Calculated properties

Ba₂YOsO₆(110) surface [Fm-3m], 5.9 Å thick film; DFT-PBEsol (remark: not the ground state); calculated energy band gap 0.00 eV
KNaCuS2 [Cmc21]; DFT-HSE06; calculated energy band gap 0.00 eV
La₃Ti₂N₆(101) surface [I4/mmm], 3.9 Å thick film; DFT-HSE06; calculated energy band gap 0.00 eV
Ti5PtZn2 [I4/mmm], (100) surface, 7.6 Å film; HISS; calculated energy band gap 0.00 eV